hexagonal Mo3 Nb1 S8 [#187], -0.75% uniaxial deformation along [0001] by LDA -> average DOS within approximately ±0.4 eV of the Fermi level 0.190 states/eV per atom
rhombohedral Bi1 Cr2 O6 Y1 [#146] by HSE03 -> magnetic moment 0.6 Bohr magnetons per atom